First-principles data

BiP3S2Te4 [R3m] was studied in rVV10, where its formation energy per atom equals 0.1 eV/atom.
Al2S2Te [I41md] was studied in r2SCAN+D4, where its formation energy per atom equals -1.1 eV/atom.
ZrNbAl4 [F-43m] was studied in r2SCAN+rVV10, where its formation energy per atom equals -0.5 eV/atom.
CdHg2ZnS4 [P3m1] was studied in MS-PBEl (remark: doubtful: it includes the strain energy of another functional's geometry), where its formation energy per atom equals -0.3 eV/atom.